Simulation summary

r2SCAN+D3(BJ) run on Cu4TiTe4 (space group I-42m), neutral Cu-on-Ti antisite, 36-atom cell, from the pure elements finished: formation enthalpy = 3.01 eV
r2SCAN run on Mg2Sc3GaO8 (space group Cm), neutral Sc vacancy (site 3 of 3), 28-atom cell finished: calculated maximum bandgap in the neighbourhood of the Fermi energy = 2.955 eV, calculated electronic gap between occupied and empty levels = 0.000 eV
PET-OMat-S (machine-learned potential) run on lanthanum nickel germanide (LaNiGe) (space group P6_3/mmc, hexagonal) finished: enthalpy of formation = -0.72 eV atom⁻¹
HISS run on intermetallic Ti5Ni7 (space group P-3m1, trigonal) finished: density of states within about 0.4 eV of the Fermi energy = 0.742 states/eV per atom